Calculated properties

Compound & System & Functional & Remark & Result \\
\hline
gaseous SiF2(NCO) & name: difluoro(isocyanato)silicon & binary-encounter-Bethe (BEB) theory on Hartree-Fock orbitals with an ωB97M-V threshold & not checked against measurements & maximum total EI cross section 7.90 Å²; position of the maximum in the electron ionisation cross-section 102 eV \\
gaseous Ir(acac)3 & name: tris(acetylacetonato)iridium & binary-encounter-Bethe (BEB) theory on Hartree-Fock orbitals with an ωB97M-V threshold & not checked against measurements; Hartree-Fock's electronic state may differ from DFT's & maximum total EI cross section 48.3 Å²; position of the maximum in the electron ionisation cross-section 82 eV \\
gaseous RuCp & name: (cyclopentadienyl)ruthenium & binary-encounter-Bethe (BEB) theory on Hartree-Fock orbitals with an ωB97M-V threshold & not checked against measurements; Hartree-Fock's electronic state may differ from DFT's & maximum total EI cross section 17.9 Å²; position of the maximum in the electron ionisation cross-section 72 eV \\
gaseous BMe2(NMe2) & name: (dimethylamino)dimethylborane & binary-encounter-Bethe (BEB) theory on Hartree-Fock orbitals with an ωB97M-V threshold & not checked against measurements & maximum total EI cross section 15.4 Å²; position of the maximum in the electron ionisation cross-section 75 eV \\
gaseous InCl(NH3) & name: amminechloroindium & binary-encounter-Bethe (BEB) theory on Hartree-Fock orbitals with an ωB97M-V threshold & not checked against measurements & maximum total EI cross section 10.8 Å²; position of the maximum in the electron ionisation cross-section 70 eV \\
gaseous ReI2 & name: rhenium diiodide & binary-encounter-Bethe (BEB) theory on Hartree-Fock orbitals with an ωB97M-V threshold & not checked against measurements; Hartree-Fock's electronic state may differ from DFT's & maximum total EI cross section 15.4 Å²; position of the maximum in the electron ionisation cross-section 56 eV \\
gaseous CoH2 & name: cobalt dihydride & binary-encounter-Bethe (BEB) theory on Hartree-Fock orbitals with an ωB97M-V threshold & not checked against measurements; its ionization threshold is unsure; Hartree-Fock's electronic state may differ from DFT's & maximum total EI cross section 4.35 Å²; position of the maximum in the electron ionisation cross-section 66 eV \\
gaseous Nb(SH)4 & name: tetrakis(sulfanyl)niobium & binary-encounter-Bethe (BEB) theory on Hartree-Fock orbitals with an ωB97M-V threshold & not checked against measurements; Hartree-Fock's electronic state may differ from DFT's & maximum total EI cross section 19.8 Å²; position of the maximum in the electron ionisation cross-section 64 eV \\
gaseous SiBr(NMe2)2 & name: bromobis(dimethylamido)silicon & binary-encounter-Bethe (BEB) theory on Hartree-Fock orbitals with an ωB97M-V threshold & not checked against measurements & maximum total EI cross section 22.1 Å²; position of the maximum in the electron ionisation cross-section 72 eV \\
gaseous CH3F & name: fluoromethane & binary-encounter-Bethe (BEB) theory on Hartree-Fock orbitals with an ωB97M-V threshold & - & maximum total EI cross section 3.94 Å² \\
gaseous MgHEt & name: ethylhydridomagnesium & binary-encounter-Bethe (BEB) theory on Hartree-Fock orbitals with an ωB97M-V threshold & not checked against measurements & maximum total EI cross section 9.55 Å²; position of the maximum in the electron ionisation cross-section 62 eV \\
gaseous Al(OH2) & name: aquaaluminium & binary-encounter-Bethe (BEB) theory on Hartree-Fock orbitals with an ωB97M-V threshold & not checked against measurements; a structure keeps a stray imaginary mode & maximum total EI cross section 8.56 Å²; position of the maximum in the electron ionisation cross-section 38 eV \\
gaseous BCl2(acac) & name: (acetylacetonato)dichloroborane & binary-encounter-Bethe (BEB) theory on Hartree-Fock orbitals with an ωB97M-V threshold & not checked against measurements & maximum total EI cross section 20.7 Å²; position of the maximum in the electron ionisation cross-section 79 eV \\
gaseous Te(CF3)2 & name: bis(trifluoromethyl)tellurium & binary-encounter-Bethe (BEB) theory on Hartree-Fock orbitals with an ωB97M-V threshold & not checked against measurements & maximum total EI cross section 12.0 Å²; position of the maximum in the electron ionisation cross-section 104 eV \\
gaseous InMe(hfac) & name: (hexafluoroacetylacetonato)(methyl)indium & binary-encounter-Bethe (BEB) theory on Hartree-Fock orbitals with an ωB97M-V threshold & not checked against measurements & maximum total EI cross section 21.3 Å²; position of the maximum in the electron ionisation cross-section 103 eV \\
gaseous NBr & name: nitrogen monobromide & binary-encounter-Bethe (BEB) theory on Hartree-Fock orbitals with an ωB97M-V threshold & not checked against measurements; its ionization threshold is unsure & maximum total EI cross section 5.29 Å²; position of the maximum in the electron ionisation cross-section 72 eV \\
gaseous Ru(allyl)Cl(CO)3 & name: (allyl)tricarbonylchlororuthenium & binary-encounter-Bethe (BEB) theory on Hartree-Fock orbitals with an ωB97M-V threshold & not checked against measurements; Hartree-Fock's electronic state may differ from DFT's & maximum total EI cross section 22.1 Å²; position of the maximum in the electron ionisation cross-section 84 eV \\
gaseous AlMeEt & name: ethyl(methyl)aluminium & binary-encounter-Bethe (BEB) theory on Hartree-Fock orbitals with an ωB97M-V threshold & not checked against measurements & maximum total EI cross section 12.4 Å²; position of the maximum in the electron ionisation cross-section 64 eV \\
gaseous SiH2F(NsBu2) & name: (di-sec-butylamino)fluorosilane & binary-encounter-Bethe (BEB) theory on Hartree-Fock orbitals with an ωB97M-V threshold & not checked against measurements & maximum total EI cross section 26.6 Å²; position of the maximum in the electron ionisation cross-section 78 eV \\
gaseous SnMeCl2 & name: dichloro(methyl)tin & binary-encounter-Bethe (BEB) theory on Hartree-Fock orbitals with an ωB97M-V threshold & not checked against measurements & maximum total EI cross section 12.9 Å²; position of the maximum in the electron ionisation cross-section 66 eV \\
gaseous N2H & name: diazenyl radical & binary-encounter-Bethe (BEB) theory on Hartree-Fock orbitals with an ωB97M-V threshold & - & maximum total EI cross section 3.43 Å² \\
gaseous Al(OSiH3) & name: (siloxo)aluminium & binary-encounter-Bethe (BEB) theory on Hartree-Fock orbitals with an ωB97M-V threshold & not checked against measurements & maximum total EI cross section 8.48 Å²; position of the maximum in the electron ionisation cross-section 64 eV \\
gaseous HfCl3 & name: hafnium trichloride & binary-encounter-Bethe (BEB) theory on Hartree-Fock orbitals with an ωB97M-V threshold & not checked against measurements; Hartree-Fock's electronic state may differ from DFT's & maximum total EI cross section 13.0 Å²; position of the maximum in the electron ionisation cross-section 70 eV \\
gaseous CrBr4 & name: chromium tetrabromide & binary-encounter-Bethe (BEB) theory on Hartree-Fock orbitals with an ωB97M-V threshold & not checked against measurements; its ionization threshold is unsure; Hartree-Fock's electronic state may differ from DFT's & maximum total EI cross section 17.7 Å²; position of the maximum in the electron ionisation cross-section 66 eV \\